compound & system & theory & remark & energy of the adsorbed products relative to the separated reactants [eV] & overall energy change of reaction from isolated reactants to isolated products [eV] \\
\hline
($\bar{1}$11) facet of monoclinic HfO$_{2}$ bearing 2.3 terminal and 2.3 bridging hydroxyl (OH) groups per square nanometer & reaction O-H* + HfCl4 → O-HfCl3* + HCl at a full inhibitor layer of butanethiol (bound by BuSH + OH* → C4H9S* + H2O; 3.8 per nm²), less one molecule per cell,, in-plane cell area 1.31 nm² & optB88-vdW//r2SCAN+rVV10 & not checked against measurements & -1.23 & -0.81 \\